DFT results

Compound  Space group  System  Theory  Remark  Result
Sr2PbTeSe2  I4/mmm  -  r2SCAN+rVV10  -  crystallographic density Dx 5.78 g/cm^3; formation energy ΔEcp relative to the most competing phases 44 meV atom⁻¹; cohesive energy (E_coh) 4.19 eV per atom
Cr2SnBi4  P4/mmm  -  r2SCAN+rVV10  -  net spin moment 0.00 μB per atom
Sr3GdAl8O16  P2_1  -  DFT-r2SCAN  -  volume 13.8 Å3/atom
HgBe4Se5  Pna2_1  -  DFT-r2SCAN  -  calculated minimum direct energy gap 2.67 eV
YScTe3  P6_3/mmc  -  r2SCAN+rVV10  -  formation enthalpy -1.39 eV per atom
CsMg(BF4)3  R-3  -  DD-RSH-CAM with spin-orbit coupling  -  offset of the lowest direct gap above the band gap calculated with DD-RSH-CAM 0.01 eV
Ag2PdO2  Immm  -  DFT-r2SCAN  -  net spin moment 0.00 μB per atom
AcPtBi  F-43m  -  DFT-r2SCAN  -  net spin moment 0.00 μB per atom
V3O5F  Pmn2_1  -  r2SCAN+U  -  calculated minimum direct energy gap 0.55 eV
CuHgO2  C2/m  -  DFT-HSE06  -  calculated E_gap 2.49 eV
ordered Ba0.5Sr0.5Br2  P2_1/m  -  DFT-r2SCAN  -  net spin moment 0.00 μB per atom
MnSe  P4/nmm  -  DFT-r2SCAN  -  shear elastic modulus 12 GPa; Young's modulus of elasticity 28 GPa
Rh7IrAl8  Pm-3m  -  derived from r2SCAN and from the RPA on formation and cohesion (on r2SCAN's orbitals)  -  RPA heat of formation per unit volume 13.28 kJ/cm³
Mn4Nb8O7  Cmmm  -  DFT-r2SCAN  -  volume 12.8 Å3/atom
Hf2V  P-3m1  -  r2SCAN+D4  -  calculated E_gap 0.00 eV
PdGeS3  Pnnm  -  rev-vdW-DF2  -  formation enthalpy -0.37 eV per atom
BeBrCl  Cmc2_1  (010) facet  r2SCAN+rVV10  -  surface formation energy 0.11 J/m^2
MgSn5N4  P2/m  -  r2SCAN+rVV10  -  crystallographic density Dx 6.44 g/cm^3; formation energy ΔEcp relative to the most competing phases 135 meV atom⁻¹; cohesive energy (E_coh) 3.93 eV per atom; density of states at the Fermi energy 0.33 per eV per atom
NaCaCo2N2  P4_2/nnm  -  DFT-r2SCAN  -  crystallographic density Dx 3.99 g/cm^3; formation energy ΔEcp relative to the most competing phases 46 meV atom⁻¹; cohesive energy (E_coh) 4.06 eV per atom; density of states at the Fermi energy 0.49 per eV per atom
GeTaS4  Imm2  -  r2SCAN+rVV10  -  volume 21.3 Å3/atom
Na8CeZr3O12  C2  -  DFT-HSE06  -  net spin moment 0.00 μB per atom
Ti5VCrBi  P4/mmm  -  PBEsol+DMFT at 600 K with a fixed double counting  -  percentage of magnetic-ion-derived states at the poorer edge of the DMFT gap Eg, reported as 0 if Eg is zero or set by a wide band 0.00 %
Gd2PdAuSe5  P-1  -  r2SCAN+rVV10  the magnetic order is undecided  largest site-resolved magnetic moment 7.01 μB; μ0M 0.00 T; spin polarization ratio at the Fermi energy (absolute value) 0.00 %; energy advantage of parallel spin alignment over the best alternative arrangement -2 meV per magnetic atom
Fe11Co2Rh3  Pm-3m  (110) facet  DFT-r2SCAN  -  surface formation energy 2.47 J/m^2
Er7Mn8O24  Pm  -  r2SCAN+U  -  shear elastic modulus 74 GPa; Young's modulus of elasticity 196 GPa
Ba2Y2S5  P-1  -  DFT-r2SCAN  -  net spin moment 0.00 μB per atom
MgCr3Se4  Pm-3m  -  DFT-r2SCAN  -  volume 19.2 Å3/atom
Bi2NiTcO6  R3  -  r2SCAN+rVV10  -  shear elastic modulus 53 GPa; Young's modulus of elasticity 141 GPa
Mn4O5(OH)3  Pm  -  r2SCAN+U  -  crystallographic density Dx 4.46 g/cm^3; formation energy ΔEcp relative to the most competing phases 15 meV atom⁻¹
Ca2PbTe3  I4/mmm  -  r2SCAN+rVV10  -  net spin moment 0.00 μB per atom
LuGa3O6  R3  -  DFT-r2SCAN  -  net spin moment 0.00 μB per atom
Mg3ScN3  R-3m  -  DFT-r2SCAN  -  calculated minimum direct energy gap 1.69 eV